Ba2HfSe4 (I4/mmm), +1% biaxial strain in the (001) plane / DFT (PBEsol) (remark: without LO-TO splitting) / highest-frequency Γ mode without LO–TO splitting 228 cm^-1